Compound	Space group	Functional	Incompressibility [GPa]
rhombohedral Co3Ag3Cu2	R3m, rhombohedral	PET-OMat-S (machine-learned potential)	127